## GaGeO3 in P21/c, #14, carriers: electrons
HSE06 results
electron mass in HSE06, in the lightest direction: 1.33 mₑ
electron mass in HSE06, in the heaviest direction: 3.78 mₑ
assured density-of-states mass of the electrons in HSE06: 2.60 mₑ
complexity factor of the electrons in HSE06: 1.8
assured complexity factor of the electrons in HSE06: 1.8
least vertical distance from the electrons' band to the next, near its edge, in HSE06: 0.00 eV